Hf1 O4 Sn1 (Cmmm), temperature: 300, grain: 20, mass of: Sn, mass: 178.5
functional: Boltzmann equation in the hybrid HSE06, with Sn's mass set to 178.5
mean LTC at 300 K and 20 nm grain size from BTE calculations with the HSE06 hybrid functional after changing one element's atomic mass: 10.12 W/(m K)